{"compound": "cubic NbRbF3", "space_group": "Pm-3m", "system": "uniaxial [110] strain of +1.2%", "method": "PBE", "mean density of states in a window of roughly ±0.2 eV centred on EF [states/eV per atom]": 1.228, "strain energy per atom [meV/atom]": 0.066, "σ_uniaxial (tensile > 0) [GPa]": -0.066}
{"compound": "trigonal AlCdSrSi2", "space_group": "P3m1", "method": "PBE+D3(BJ)", "remark": "doubtful: it includes the strain energy of another functional's geometry", "formation energy per atom [eV/atom]": -0.1}
{"compound": "MoWO6", "space_group": "P4mm", "method": "HSE06@PBE", "theoretical min. direct gap [eV]": 1.785}
{"compound": "trigonal Hf2SeTe3", "space_group": "P3m1", "system": "pressurized to 6 GPa", "method": "PBE+D3(BJ)", "mean density of states in a window of roughly ±0.2 eV centred on EF [states/eV per atom]": 0.401}
{"compound": "orthorhombic GaCuAsCl", "space_group": "I212121", "method": "LDA", "formation energy per atom [eV/atom]": -0.3}
{"compound": "InY2AlN4", "space_group": "P-4m2", "method": "r2SCAN", "theoretical band-gap energy [eV]": 0.5}
{"compound": "monoclinic AlGaIn2O6", "space_group": "Cm", "method": "PBE", "remark": "without LO-TO splitting", "highest Γ-point phonon frequency [cm⁻¹]": 680}
{"compound": "calcite-type zinc carbonate", "system": "(10-10) plane strained biaxially by -3%", "method": "GW (G₀W₀@PBE)", "theoretical min. direct gap [eV]": 7.099}